* Sr4CmTi5O15 (space group C2/m): r2SCAN+U ΔEf -3.44 eV/atom
* Na6AgCl8 (space group Fm-3m): r2SCAN meta-GGA ΔEf -1.77 eV/atom
* Rb3Li2NpCl9 (space group P-3m1): r2SCAN+U ΔEf -2.17 eV/atom
* Mo4Rh2Ir3 (space group C2/m): r2SCAN meta-GGA ΔEf -0.23 eV/atom
* HfAu4Al2 (space group R-3m): r2SCAN meta-GGA ΔEf -0.42 eV/atom
* Cs3VF6 (space group P2_1/c): r2SCAN+U ΔEf -3.15 eV/atom
* Rh6In2Sn3B2 (space group P-62m): r2SCAN meta-GGA ΔEf -0.47 eV/atom
* RbCr(SeO4)2 (space group P-3): r2SCAN meta-GGA ΔEf -1.31 eV/atom
* KCoRuP2 (space group I-4m2): r2SCAN meta-GGA ΔEf -0.67 eV/atom
* Pd4AgAu5 (space group P4/mmm): r2SCAN meta-GGA ΔEf -0.09 eV/atom
* V2Co2Zn (space group P4/mbm): r2SCAN meta-GGA ΔEf -0.03 eV/atom
* Sr3LaY2Te6 (space group C2/m): r2SCAN+rVV10 ΔEf -1.81 eV/atom
* CaCu6Al5 (space group Fddd): r2SCAN meta-GGA ΔEf -0.34 eV/atom
* RbBa2IrO4 (space group I4/mmm): r2SCAN meta-GGA ΔEf -1.97 eV/atom
* YMg5Pd2 (space group Immm): r2SCAN meta-GGA ΔEf -0.43 eV/atom
* Cr4P3 (space group Cmcm): r2SCAN meta-GGA ΔEf -0.50 eV/atom
* HfTiAs2 (space group P-3m1): r2SCAN meta-GGA ΔEf -1.10 eV/atom
* In3SnSe4 (space group I4/mmm): r2SCAN+rVV10 ΔEf -0.51 eV/atom
* La4Y5Sc2 (space group C2/m): r2SCAN meta-GGA ΔEf 0.09 eV/atom
* La3Au9Sn2 (space group Immm): r2SCAN meta-GGA ΔEf -0.65 eV/atom
* Cs2LiGaAs2 (space group Ibam): r2SCAN+rVV10 ΔEf -0.72 eV/atom
* Ba3P4O13 (space group P1): r2SCAN meta-GGA ΔEf -2.89 eV/atom
* CsBa2Br5 (space group P21/c): r2SCAN+rVV10 ΔEf -2.44 eV/atom
* Pd15Sn4Te (space group P4/mmm): r2SCAN meta-GGA ΔEf -0.43 eV/atom
* BaRhZnIn (space group R3m): r2SCAN meta-GGA ΔEf -0.42 eV/atom
* ZnNbO3F (space group C2/m): r2SCAN meta-GGA ΔEf -2.61 eV/atom
* YCo2Si (space group Cmcm): r2SCAN meta-GGA ΔEf -0.52 eV/atom
* NiCoAsO6 (space group P-31c): r2SCAN+U ΔEf -1.07 eV/atom
* Au10In3 (space group P6_3/m): r2SCAN meta-GGA ΔEf -0.13 eV/atom
* La3Pd2Zn9 (space group Immm): r2SCAN meta-GGA ΔEf -0.47 eV/atom
* MgNiSn (space group F-43m): r2SCAN meta-GGA ΔEf -0.25 eV/atom
* Cs3Bi2P3S12 (space group P2_1/c): r2SCAN+rVV10 ΔEf -0.78 eV/atom